DFT results

The (10-10) surface of Y3NiGa3Sn2 (P-62m) (12.4 Å film) was studied in HSE03, where its work function equals 3.4 eV.
Within WC, a (100) slab of CoIn5 (I4/mcm) (3.5 Å thick film) (remark: doubtful) is found to have a work function of 3.5 eV.
A thin (100)-oriented layer of YPd2Si2 (t ≈ 8 Å, outermost Pd atoms replaced with Ni) was studied in GGA-PBEsol, where its work function equals 4.2 eV.
Within HSE, a (110) slab of Rh4Co5 (I4/mmm) (10.8 Å thick film) (remark: doubtful) is found to have a work function of 4.5 eV.